DFT results

[r2SCAN+rVV10] clean Si(001)-2×1 terminated by a monolayer of Ge, neutral Bi atom on Si's site, 2.36 nm² slab cell (remark: this method missed its lab check; may include the trapping of the dopant's carrier; the reference's carrier lies at the surface, so it depends on that one's depth): segregation energy from the ninth atomic layer to the second atomic layer (negative if favourable) = -0.93 eV, segregation energy from the ninth atomic layer to the third atomic layer (between the dimer rows) (negative if favourable) = -0.46 eV, segregation energy from the ninth atomic layer to the third atomic layer (under a dimer row) (negative if favourable) = -0.24 eV, segregation energy from the ninth atomic layer to the fourth atomic layer (between the dimer rows) (negative if favourable) = -0.41 eV, segregation energy from the ninth atomic layer to the fourth atomic layer (under a dimer row) (negative if favourable) = -0.25 eV, segregation energy from the ninth atomic layer to the sixth atomic layer (negative if favourable) = -0.14 eV
[HSE06-D3(BJ)//r2SCAN+rVV10] H-covered diamond(001)-2×1, neutral S atom on C's site, 1.01 nm² slab cell (remark: r2SCAN+rVV10 missed its lab check; a carrier lies partly on the slab's underside; its electronic state is in doubt; the dopant has lost some of that site's bonds): segregation energy from the ninth atomic layer to the second atomic layer (negative if favourable) = -5.21 eV, segregation energy from the ninth atomic layer to the third atomic layer (under a dimer row) (negative if favourable) = -1.41 eV
[r2SCAN+rVV10] chlorine-terminated Ge(001)-2×1 surface, neutral Se atom on Ge's site, 1.28 nm² slab cell (remark: this method missed its lab check): segregation energy from the ninth atomic layer to the second atomic layer (negative if favourable) = -0.43 eV, segregation energy from the ninth atomic layer to the third atomic layer (between the dimer rows) (negative if favourable) = -0.14 eV, segregation energy from the ninth atomic layer to the fourth atomic layer (between the dimer rows) (negative if favourable) = -0.15 eV, segregation energy from the ninth atomic layer to the fourth atomic layer (under a dimer row) (negative if favourable) = -0.01 eV, segregation energy from the ninth atomic layer to the sixth atomic layer (negative if favourable) = -0.01 eV, segregation energy from the ninth atomic layer to the top atomic layer, with that site's Cl gone to the gas as ½ Cl2 (negative if favourable) = 0.14 eV
[rev-vdW-DF2//r2SCAN+rVV10] clean Si(001)-(2×1), neutral Te atom on Si's site, 2.36 nm² slab cell (remark: r2SCAN+rVV10 missed its lab check; a structure isn't fully relaxed; may include the trapping of the dopant's carrier): segregation energy from the ninth atomic layer to the second atomic layer (negative if favourable) = -1.17 eV
[r2SCAN+rVV10] clean Si(001)-2×1, strained by −3.0% in its plane, neutral Al atom on Si's site, 2.22 nm² cell (remark: this method missed its lab check; includes a rearrangement of the surface; may include the trapping of the dopant's carrier): segregation energy from the ninth atomic layer to the second atomic layer (negative if favourable) = -0.64 eV, segregation energy from the ninth atomic layer to the third atomic layer (under a dimer row) (negative if favourable) = -0.76 eV, segregation energy from the ninth atomic layer to the fourth atomic layer (under a dimer row) (negative if favourable) = -0.21 eV